Compound & Space group & Method & Shear modulus [GPa] & Young's modulus [GPa] \\
\hline
Ca3Y2GeS4 & Cm & r²SCAN & 47 & 114 \\